Calculated properties

Compound  Space group  Method  Second-order elastic constant C13 [GPa]  Second-order elastic constant C33 [GPa]  Second-order elastic constant C44 [GPa]  Poisson's ratio (Hill)  Longitudinal sound velocity v_l (polycrystalline) [km/s]  Polycrystalline transverse sound velocity [km/s]
TiCu2Li2S4  I-42m, #121  DFT (PBEsol)  28.44  56.00  9.90  0.320  4.713  2.427